First-principles data

Calculations on BaMg2Te2S (Imm2) with DFT-PBEsol yield an energy of mixing from BaMg2S3 and BaMg2Te3 in the Immm structure of 32.78 meV/atom. Calculations on BaMg2TeS2 (Immm, No. 71) with DFT-PBEsol yield an energy of mixing from BaMg2S3 and BaMg2Te3 in the Immm structure of 11.20 meV/atom.